First-principles data

Compound; System; Method; Remark; Result
potassium–iodine neutral-atom pair in isolation; collision treated classically, repulsive wall only, lowest state found, as a function of relative translational energy; scalar-relativistic LDA; not checked against measurements; "momentum-transfer cross section at 100 eV 5.01 Å²; momentum-transfer cross section at 300 eV 2.93 Å²; momentum-transfer cross section at 1000 eV 1.45 Å²; momentum-transfer cross section at 3000 eV 0.709 Å²"
nickel–tin neutral-atom pair in isolation; collision treated classically, repulsive wall only, lowest state found, as a function of relative translational energy; scalar-relativistic PBE0; not checked against measurements; "momentum-transfer cross section at 100 eV 4.33 Å²; momentum-transfer cross section at 300 eV 2.77 Å²; momentum-transfer cross section at 1000 eV 1.49 Å²; momentum-transfer cross section at 3000 eV 0.798 Å²"
krypton–strontium neutral-atom pair in isolation; collision treated classically, repulsive wall only, lowest state found, as a function of relative translational energy; scalar-relativistic CCSD(T); "not checked against measurements; less sure, as one determinant describes the pair poorly"; "momentum-transfer cross section at 100 eV 5.35 Å²; momentum-transfer cross section at 300 eV 3.09 Å²; momentum-transfer cross section at 1000 eV 1.55 Å²; momentum-transfer cross section at 3000 eV 0.813 Å²"
hafnium–lead neutral-atom pair in isolation; collision treated classically, repulsive wall only, lowest state found, as a function of relative translational energy; scalar-relativistic Hartree-Fock; not checked against measurements; "momentum-transfer cross section at 100 eV 6.06 Å²; momentum-transfer cross section at 300 eV 3.88 Å²; momentum-transfer cross section at 1000 eV 2.27 Å²; momentum-transfer cross section at 3000 eV 1.32 Å²"
rubidium–zirconium neutral-atom pair in isolation; collision treated classically, repulsive wall only, lowest state found, as a function of relative translational energy; scalar-relativistic LDA; not checked against measurements; "momentum-transfer cross section at 100 eV 5.02 Å²; momentum-transfer cross section at 300 eV 3.07 Å²; momentum-transfer cross section at 1000 eV 1.60 Å²; momentum-transfer cross section at 3000 eV 0.836 Å²"
an isolated pair of neutral H and Cr atoms; lowest electronic state found, classical scattering by the repulsive part of the potential, by centre-of-mass energy; scalar-relativistic r²SCAN; not checked against measurements; "momentum-transfer cross section at 100 eV 0.782 Å²; momentum-transfer cross section at 300 eV 0.355 Å²; momentum-transfer cross section at 1000 eV 0.117 Å²; momentum-transfer cross section at 3000 eV 0.0322 Å²"
xenon–iridium neutral-atom pair in isolation; collision treated classically, repulsive wall only, lowest state found, as a function of relative translational energy; scalar-relativistic CCSD(T); not checked against measurements; "momentum-transfer cross section at 100 eV 5.82 Å²; momentum-transfer cross section at 300 eV 3.86 Å²; momentum-transfer cross section at 1000 eV 2.24 Å²; momentum-transfer cross section at 3000 eV 1.26 Å²"
silicon–molybdenum neutral-atom pair in isolation; collision treated classically, repulsive wall only, lowest state found, as a function of relative translational energy; scalar-relativistic MP2; "not checked against measurements; less sure, as one determinant describes the pair poorly"; "momentum-transfer cross section at 100 eV 3.74 Å²; momentum-transfer cross section at 300 eV 2.25 Å²; momentum-transfer cross section at 1000 eV 1.10 Å²; momentum-transfer cross section at 3000 eV 0.525 Å²"
magnesium–silver neutral-atom pair in isolation; collision treated classically, repulsive wall only, lowest state found, as a function of relative translational energy; scalar-relativistic MP2; not checked against measurements; "momentum-transfer cross section at 100 eV 3.63 Å²; momentum-transfer cross section at 300 eV 2.18 Å²; momentum-transfer cross section at 1000 eV 1.07 Å²; momentum-transfer cross section at 3000 eV 0.510 Å²"
carbon–rhenium neutral-atom pair in isolation; collision treated classically, repulsive wall only, lowest state found, as a function of relative translational energy; scalar-relativistic PBE0; not checked against measurements; "momentum-transfer cross section at 100 eV 2.58 Å²; momentum-transfer cross section at 300 eV 1.58 Å²; momentum-transfer cross section at 1000 eV 0.794 Å²; momentum-transfer cross section at 3000 eV 0.372 Å²"
carbon–sodium neutral-atom pair in isolation; collision treated classically, repulsive wall only, lowest state found, as a function of relative translational energy; scalar-relativistic r²SCAN; not checked against measurements; "momentum-transfer cross section at 100 eV 1.52 Å²; momentum-transfer cross section at 300 eV 0.773 Å²; momentum-transfer cross section at 1000 eV 0.314 Å²; momentum-transfer cross section at 3000 eV 0.106 Å²"
argon–tantalum neutral-atom pair in isolation; collision treated classically, repulsive wall only, lowest state found, as a function of relative translational energy; scalar-relativistic MP2; not checked against measurements; "momentum-transfer cross section at 100 eV 4.28 Å²; momentum-transfer cross section at 300 eV 2.60 Å²; momentum-transfer cross section at 1000 eV 1.39 Å²; momentum-transfer cross section at 3000 eV 0.718 Å²"
gallium–bismuth neutral-atom pair in isolation; collision treated classically, repulsive wall only, lowest state found, as a function of relative translational energy; scalar-relativistic CCSD(T); not checked against measurements; "momentum-transfer cross section at 100 eV 4.85 Å²; momentum-transfer cross section at 300 eV 3.18 Å²"
an isolated pair of neutral Mg and Kr atoms; lowest electronic state found, classical scattering by the repulsive part of the potential, by centre-of-mass energy; scalar-relativistic CCSD(T); not checked against measurements; "momentum-transfer cross section at 100 eV 3.60 Å²; momentum-transfer cross section at 300 eV 1.95 Å²; momentum-transfer cross section at 1000 eV 0.957 Å²; momentum-transfer cross section at 3000 eV 0.433 Å²"
zirconium–lutetium neutral-atom pair in isolation; collision treated classically, repulsive wall only, lowest state found, as a function of relative translational energy; scalar-relativistic r²SCAN; not checked against measurements; "momentum-transfer cross section at 100 eV 4.85 Å²; momentum-transfer cross section at 300 eV 3.17 Å²; momentum-transfer cross section at 1000 eV 1.83 Å²; momentum-transfer cross section at 3000 eV 1.02 Å²"
an isolated pair of neutral Te and Ta atoms; lowest electronic state found, classical scattering by the repulsive part of the potential, by centre-of-mass energy; scalar-relativistic LDA; not checked against measurements; "momentum-transfer cross section at 100 eV 5.64 Å²; momentum-transfer cross section at 300 eV 3.65 Å²; momentum-transfer cross section at 1000 eV 2.08 Å²; momentum-transfer cross section at 3000 eV 1.17 Å²"
oxygen–molybdenum neutral-atom pair in isolation; collision treated classically, repulsive wall only, lowest state found, as a function of relative translational energy; scalar-relativistic CCSD(T); not checked against measurements; "momentum-transfer cross section at 100 eV 2.49 Å²; momentum-transfer cross section at 300 eV 1.57 Å²; momentum-transfer cross section at 1000 eV 0.797 Å²"
an isolated pair of neutral V and Rb atoms; lowest electronic state found, classical scattering by the repulsive part of the potential, by centre-of-mass energy; scalar-relativistic MP2; "not checked against measurements; less sure, as one determinant describes the pair poorly"; "momentum-transfer cross section at 100 eV 4.06 Å²; momentum-transfer cross section at 300 eV 2.47 Å²; momentum-transfer cross section at 1000 eV 1.28 Å²; momentum-transfer cross section at 3000 eV 0.627 Å²"
an isolated pair of neutral Cu and Sn atoms; lowest electronic state found, classical scattering by the repulsive part of the potential, by centre-of-mass energy; scalar-relativistic CCSD(T); not checked against measurements; "momentum-transfer cross section at 100 eV 4.35 Å²; momentum-transfer cross section at 300 eV 2.82 Å²"
magnesium–argon neutral-atom pair in isolation; collision treated classically, repulsive wall only, lowest state found, as a function of relative translational energy; scalar-relativistic ωB97M-V; not checked against measurements; "momentum-transfer cross section at 100 eV 3.12 Å²; momentum-transfer cross section at 300 eV 1.57 Å²; momentum-transfer cross section at 1000 eV 0.707 Å²; momentum-transfer cross section at 3000 eV 0.287 Å²"
an isolated pair of neutral Rb and Hf atoms; lowest electronic state found, classical scattering by the repulsive part of the potential, by centre-of-mass energy; scalar-relativistic LDA; not checked against measurements; "momentum-transfer cross section at 100 eV 5.08 Å²; momentum-transfer cross section at 300 eV 3.20 Å²; momentum-transfer cross section at 1000 eV 1.78 Å²; momentum-transfer cross section at 3000 eV 0.993 Å²"
strontium–molybdenum neutral-atom pair in isolation; collision treated classically, repulsive wall only, lowest state found, as a function of relative translational energy; scalar-relativistic r²SCAN; not checked against measurements; "momentum-transfer cross section at 100 eV 4.80 Å²; momentum-transfer cross section at 300 eV 3.07 Å²; momentum-transfer cross section at 1000 eV 1.67 Å²; momentum-transfer cross section at 3000 eV 0.866 Å²"
an isolated pair of neutral Br and Ag atoms; lowest electronic state found, classical scattering by the repulsive part of the potential, by centre-of-mass energy; scalar-relativistic r²SCAN; not checked against measurements; "momentum-transfer cross section at 100 eV 4.56 Å²; momentum-transfer cross section at 300 eV 2.98 Å²; momentum-transfer cross section at 1000 eV 1.68 Å²; momentum-transfer cross section at 3000 eV 0.875 Å²"
an isolated pair of neutral Si and Te atoms; lowest electronic state found, classical scattering by the repulsive part of the potential, by centre-of-mass energy; scalar-relativistic PBE0; not checked against measurements; "momentum-transfer cross section at 100 eV 4.16 Å²; momentum-transfer cross section at 300 eV 2.45 Å²; momentum-transfer cross section at 1000 eV 1.26 Å²; momentum-transfer cross section at 3000 eV 0.597 Å²"